Calculated properties

Calculations on Co substituting for Si at the (113) twin boundary in C54 TiSi2 (solute coverage 1.4 nm⁻², axes a < b < c) with r2SCAN meta-GGA (remark: the solute changed the boundary's structure) yield a minimum Co-Si internuclear distance of 2.23 Å, a minimum Co-Ti internuclear distance of 2.56 Å, a net atomic charge of the Co solute from Bader analysis of -1.06 e and an additional expansion perpendicular to the boundary plane vs. the clean boundary of -0.09 Å.
With binary-encounter-Bethe (BEB) theory on G0W0 levels//ωB97X-D3(BJ), we obtain for gaseous Al(OH)2 (name: dihydroxoaluminium) (remark: not checked against measurements) a total EI cross section (10 eV) of 0.199 Å², a total EI cross section (12 eV) of 0.441 Å², a total EI cross section (15 eV) of 1.26 Å², a total EI cross section (20 eV) of 2.74 Å², a total EI cross section (30 eV) of 4.80 Å² and a total EI cross section (50 eV) of 6.57 Å².
With RPBE//rev-vdW-DF2, we obtain for the reaction MoH2Cp2* → MoHCp2* + H* on Si-terminated tetragonal MoSi2(112) precovered with 3.6 N(CH3)2 per nm² (cell cross-section 1.65 nm^2) (remark: the reactant is unbound in this method, so this means little) an activation barrier relative to the adsorbed reactant of 1.06 eV.
Calculations on dissociation of adsorbed Rh(hfac)(CO)2 into adsorbed Rh(hfac)(CO) and adsorbed CO on Rh(111) carrying 7.6 preadsorbed H atoms per nm² (1.57 nm² cell, hfac: hexafluoroacetylacetonate) with harmonic transition-state theory on optB88-vdW//rev-vdW-DF2 (remark: the same calculation in rev-vdW-DF2 missed its lab check on clean surfaces' barriers; the barrier may be too high, as the path starts above the reactants' lowest state; may be too fast, as any rise to the separated fragments isn't counted) yield a log10(k1/s⁻¹), forward step, T = 200 °C of 9.3, a log10(k1/s⁻¹), forward step, T = 300 °C of 9.9, a log10(k1/s⁻¹), forward step, T = 400 °C of 10.3 and a log10 of the reactive sticking probability at 300 °C, assuming no blocking by the layer of 0.0.
Calculations on layered hexagonal GaN co-doped with 16.7 cat% Li and 16.7 cat% Ta, held flat (0 GPa, Ga32Li8Ta8N48 quasirandom supercell, single configuration) with r2SCAN meta-GGA (remark: not checked against measurements) yield an a of 3.387 Å and a unit-cell parameter c of 4.596 Å.
With PBEsol on HSE06 geometries, we obtain for a defect pair of the carbon self-interstitial and a scandium substitutional on silicon in 4H-SiC (4H polytype, charge -2, spin 1/2, on the quasi-cubic site of Si, about Cs symmetry, nucleus: C with 4 Si at 1.86 to 1.94 Å, 2.69 Å from the atom with the most spin, mean of 2 alike) an isotropic ¹³C hyperfine coupling constant of 38.8 MHz, a ¹³C anisotropic hyperfine parameter b (A∥ = a + 2b) of 3.00 MHz and a spin density integrated over the atom's Voronoi cell of 0.036 electrons.
Calculations on an O atom (in ClMoO2; bonded to Mo, and to Co of the surface) of the adsorbed product of the step MoO2Cl2 → MoO2Cl* + Cl* on pristine Co(0001) (adsorbate coverage of 1.19 per nm²) with PBEsol ΔSCF on r²SCAN+rVV10 geometries (remark: not checked against measurements; the product may have lower forms) yield an O 1s BE shift (after adding the work function of the surface without adsorbates, reference: O attached to Mo in MoO2Cl2 vapor) of -3.13 eV.
Calculations on the reaction N2H4 → NHNH2* + H* (dissociative adsorption) on bare Pd(111) surface (periodic surface cell, 1.05 nm²) with r²SCAN+rVV10 (remark: not checked against measurements; r2SCAN+rVV10's magnetism here may be an artefact) yield an E_ads before reaction (negative = bound) of -1.32 eV and an E_rxn (product vs. separated reactants) of -1.31 eV.
With ωB97M-V without VV10//ωB97X-D3(BJ), we obtain for gaseous SeH(NEt2) (name: (diethylamido)hydridoselenium) a dipole moment of 1.30 D.
With r²SCAN+rVV10, we obtain for an orthorhombic (Pca2_1) Hf0.5Zr0.5O2(001) ferroelectric capacitor with N-terminated TiN(111) electrodes at zero bias (8 cation planes thick, ordered alloy, rock-salt TiN strained to fit the film, abrupt single-domain model, polarization counted from cubic fluorite, with 1/2 O added for each outermost cation at its top interface, polarized away from the top interface, at the interface that the polarization points away from) (remark: not checked against measurements; an electrode reconstructed) an area-normalised count of contacts from film oxygen to electrode titanium of 17.7 per nm², a closest O(film)···Ti(electrode) contact of 1.78 Å, an average O(film)–Ti(electrode) bond length of 2.04 Å, an area-normalised count of contacts from film zirconium to electrode titanium of 10.1 per nm², a closest Zr(film)···Ti(electrode) contact of 3.27 Å and an average Zr(film)–Ti(electrode) bond length of 3.54 Å.
With DFT (PBEsol), we obtain for a single Ge atom adsorbed on monolayer 1T-HfS2 (remark: the same calculation in r2SCAN+rVV10 missed its lab check on barriers) a lowest hopping diffusion barrier of 0.544 eV.
With HSE06 on r²SCAN geometries, we obtain for an H atom (of a hydroxyl; nearest O at 0.971 and 2.02 Å; its O has Ga at 1.88 Å (which has 5 O), Ga at 1.88 Å (4 O)) at interstitial H (charge +1; as a hydroxyl; nearest metals Ga at 2.4 Å, Ga at 2.5 Å, Ga at 2.7 Å, Ga at 2.7 Å and In at 3.5 Å) in amorphous In-Ga oxide (In:Ga = 1:5) (remark: such values missed their lab check, which had only other elements; a learned potential made the glass; includes a lasting rearrangement of the glass) a C_Q (e²qQ/h) of ²H of 0.276 MHz and a quadrupole asymmetry parameter η of 0.07.
With rev-vdW-DF2//r²SCAN+rVV10, we obtain for the ligand transfer F* + Ga(CH3)3 → CH3* + GaF(CH3)2, which hands CH3 to a top La atom (originally bonded to 9 F) on LaF3 (0001) surface (1.33 nm^2 surface supercell) (remark: r2SCAN+rVV10 missed its lab check on barriers; a higher saddle may lie on the way; a lower path may exist) an E(TS) − E(adsorbed state) of 1.66 eV, an ETS − E_separated reactants of 0.88 eV and an ETS − E_products(ads) of 0.08 eV.
Calculations on a regular Hf atom (as a self-trapping site) near the interface of amorphous HfO2 on amorphous In3GaZn2O8 (2.4 Å into the amorphous HfO2 from interface 1, at a site bonded to 6 O) with HISS (remark: one site in one model; shallow levels aren't counted; includes a wider rearrangement of the stack) yield a preferred charge state for a Fermi level at the valence band top of amorphous In3GaZn2O8 of 2 e and a stable charge state with the Fermi level at the conduction band minimum of a-In3GaZn2O8 of 0.00 e.
With r2SCAN meta-GGA, we obtain for zincblende ZnS with 41.7% Mg cation substitution (0 GPa, Zn28Mg20S48 quasirandom supercell, single configuration) (remark: not checked against measurements) an a of 5.504 Å.
With LAK on r²SCAN geometries, we obtain for an O atom (bonded to 2 In and 1 Zn; 3.01 Å from the defect) at an O vacancy holding one H (charge +1; as H on metal; the missing O was bonded to 1 In, 2 Ga and 1 Zn; nearest metals Ga at 1.8 Å, Zn at 2.2 Å, In at 2.4 Å, Ga at 3.1 Å and Zn at 3.5 Å) in amorphous mixed oxide of indium, gallium and zinc in the atomic proportions 2:3:1 (remark: such values missed their lab check; a learned potential made the glass; includes a lasting rearrangement of the glass) a C_Q(¹⁷O) of 4.88 MHz.
With ωB97M-V/SMD//B3LYP-D4 with no outer waters, we obtain for the aqueous conversion of [Ce(C5H7O2)2(H2O)4]⁺ (square antiprismatic, doublet, ligand bound by 4 carbonyl O) to [Ce(C5H7O2)2(H2O)3]⁺ (capped octahedral, doublet, ligand bound by 4 carbonyl O) (balanced by liquid water; ligand, in any protonation state: acetylacetonate) (remark: not checked against measurements) a Gibbs energy change under standard-state conditions at 25 °C of 8.2 kJ/mol.
Calculations on gas-phase protolytic ligand exchange between Ti(CH3)Cl3 and (CH3)2NNH2 forming Ti(CH3N(CH3)NH)Cl3 and CH4 with transition-state theory with Eckart tunneling on PW6B95-D3(BJ)//ωB97X-D3(BJ) (remark: the same calculation in ωB97M-V missed its lab check on rates) yield a base-10 logarithm of the limiting high-pressure rate constant k∞ in cm³ molecule⁻¹ s⁻¹ at 100 °C of -20.7, a base-10 logarithm of the limiting high-pressure rate constant k∞ in cm³ molecule⁻¹ s⁻¹ at 200 °C of -19.8, a base-10 logarithm of the limiting high-pressure rate constant k∞ in cm³ molecule⁻¹ s⁻¹ at 300 °C of -19.1 and a base-10 logarithm of the limiting high-pressure rate constant k∞ in cm³ molecule⁻¹ s⁻¹ at 400 °C of -18.6.
With LAK on r²SCAN geometries, we obtain for an O atom (bonded to 1 In and 2 Ga; 3.56 Å from the defect) at interstitial H (charge -1; as a hydroxyl; nearest metals Ga at 2.5 Å, Ga at 2.7 Å, In at 2.7 Å, In at 2.7 Å and Zn at 2.8 Å) in amorphous mixed oxide of indium, gallium and zinc in the atomic proportions 1:4:1 (remark: such values missed their lab check; a learned potential made the glass; metals trap two of the electrons, and in HSE06 such forms are almost never as stable as charge +1; includes a lasting rearrangement of the glass) a C_Q(¹⁷O) of 4.05 MHz.
Calculations on a C atom (bonded to H, 2 C and Ru; one of 10 alike) of intact adsorbed RuCp2 on pristine (10-10) facet of β-phase Si3N4 (adsorbate coverage of 0.76 per nm²) with HSE06 ΔSCF on r²SCAN+rVV10 geometries (remark: not checked against measurements) yield a core-level C 1s binding-energy shift (relative to C bonded to H, 2 C and Ru in gaseous RuCp2) of 1.46 eV.
With r²SCAN with semicore states, we obtain for an O atom (bonded to 2 In and 1 Ga at 1.88 to 2.55 Å) in a-InGaO (In:Ga = 2:1) (quenched sample no. 8, free of defects) (remark: such values missed their lab check; a learned potential made the glass) a C_Q(¹⁷O) of -5.07 MHz.
Calculations on the reaction Ru(CH2CHCHCH2)(PhEt)* → Ru(CH2CHCHCH2)* + PhEt* on Ru(10-15) precovered with 5.9 CO per nm² (1.69 nm² cell, PhEt: ethylbenzene) with r²SCAN+rVV10//rev-vdW-DF2 (remark: the same calculation in rev-vdW-DF2 missed its lab check on clean surfaces' barriers; any barrier to entering the layer is left out; the saddle is mainly another motion than the bond's breaking; the top lies below the separated reactants or products) yield an ETS − E(gas-phase reactant) of -4.56 eV.
With r²SCAN on r²SCAN+rVV10 geometries, we obtain for a C atom (in C2H6N; bonded to 3 H and N; one of 2 alike) of reacted Sn(NMe2)4 (split into C6H18N3Sn (on Ge and Si) and C2H6N (on Si)) on bare Si0.5Ge0.5(100) slab with surface dimers buckled in a p(2 × 2) pattern (adsorbate coverage of 0.82 per nm²) (remark: one random arrangement of the alloy; other products may be lower) a ground-state partial charge on C from Bader analysis of 0.31 e, a final-state Bader charge of C, including the core-hole charge of -0.78 e, a screening electrons gained by the adsorbate with the core hole (Bader count, which overstates charge transfer) of 0.14 and a max–min spread in initial-state C 1s chemical shifts among like atoms of 0.20 eV.
Calculations on the AcBbA BcCaB to AcBbA CaAbC sliding transition in a bilayer of α-In2Se3-type In2S3 with the fourfold sides facing (with +4% biaxial strain applied, stacking notation starts at the bottom, capitals mark anions) with DFT-LDA (remark: not checked against measurements; a change to the β form may be easier than sliding) yield a sliding energy barrier of 31.48 meV per unit cell and an energy barrier per unit area for interlayer sliding of 2.298 meV Å⁻².
With HSE06 hybrid DFT, we obtain for a defect pair of an oxygen vacancy and a zinc substitutional on aluminum in α-Al2O3 (charge +2, spin 1/2, about C1 symmetry, nucleus: O with 4 Al at 1.87 to 1.96 Å, 3.77 Å from the atom with the most spin) a ¹⁷O HFC principal value Aii (lowest in magnitude) of 0.38 MHz, a ¹⁷O A-tensor eigenvalue of intermediate magnitude of 0.51 MHz, a principal component of A(¹⁷O) with the largest absolute value of -11.9 MHz and an A_iso^core(¹⁷O) of 3.35 MHz.
With PBEsol ΔSCF on r²SCAN+rVV10 geometries, we obtain for an F atom (bonded to Si of the surface) of reacted TaF5 (split into F4Ta (on Si) and F (on Si)) on bare NiSi(010), in the setting Pnma, whose b is the shortest axis (coverage 0.89 per nm²) (remark: not checked against measurements; the thin slab distorts; the surface is metastable, as it has a lower form; other products may be lower) a ΔEB(F 1s) + Φ(adsorbate-free surface), relative to the average over 5 F bonded to Ta in gaseous TaF5 of -3.23 eV.
Calculations on F trapped at a vacancy of Nb in tetragonal Nb4N3 in I4/mmm (lowest-energy Nb site, F coordinated by 5 Nb and 12 N, vacancy formation energy included, F from HF with H2 released, Nb referenced to the pure element) with PBEsol on rescaled r²SCAN geometries (remark: not checked against measurements) yield a solution energy without ZPE correction of 2.10 eV and a ZPE-corrected solution energy (ZPE from r2SCAN) of 2.03 eV.
With PW6B95-D3(BJ)//ωB97X-D3(BJ) (ωB97X-V for some structures), we obtain for the gas-phase protolysis Ni(dmap)2 + CH3OH → Ni(CH3O)(dmap) + Hdmap (Hdmap: 1-dimethylamino-2-propanol, dmap: 1-dimethylamino-2-propoxide) (remark: the same calculation in ωB97M-V missed its lab check on activation energies; the saddle lies below the separated products) an activation enthalpy ΔH‡ at 298 K for the triplet pathway from isolated reactants of -28.9 kJ/mol.
With r²SCAN+rVV10, we obtain for the reaction O-SbCl2* + Sb(SiMe3)3 → O-SbCl(Sb(SiMe3)2)* + SiMe3Cl (ligand swap with a co-reactant; following O-H* + SbCl3 → O-SbCl2* + HCl; the grafted Sb is bonded to one O of the surface) on α-cristobalite SiO2(101) with 4.9 single Si-OH groups per nm² (periodic surface cell, 1.63 nm²) a Sb-Sb internuclear distance across the new bond in the optimized product structure of 2.84 Å.
Calculations on AlHF on Pt(111) with rev-vdW-DF2 (remark: this method missed its lab check; some starts fell apart, so it may be short-lived) yield a formation energy using bulk aluminum and the gas-phase HF molecule as references of -2.68 eV.
Calculations on CO2 adsorbed on Al/Cu-terminated η2-CuAl(001) (axes b < c < a) with r²SCAN+rVV10//rev-vdW-DF2 (remark: the same calculation in rev-vdW-DF2 missed its lab check on binding energies) yield a harmonic-oscillator adsorption free energy at 10 Pa, 200 °C of -0.44 eV, a harmonic-oscillator adsorption free energy at 10 Pa, 300 °C of -0.19 eV and a harmonic-oscillator adsorption free energy at 10 Pa, 400 °C of 0.06 eV.
With harmonic transition-state theory on r²SCAN+rVV10//rev-vdW-DF2, we obtain for the reaction MoH2Cp2* + H* → MoH2(Cp)* + CpH* on Mo(110) (remark: the same calculation in rev-vdW-DF2 missed its lab check on barriers; an adsorbate's ring lies on the surface, and has nearly left its metal; the saddle is only one stage's, and another may be higher; the barrier may be far too high, as the path may not begin at the reactant's lowest pose; DFT didn't follow the whole path) a log10 k_fwd (s⁻¹ per site, unit coverages) at 200 °C of -0.5, a log10 k_fwd (s⁻¹ per site, unit coverages) at 300 °C of 1.9 and a log10 k_fwd (s⁻¹ per site, unit coverages) at 400 °C of 3.6.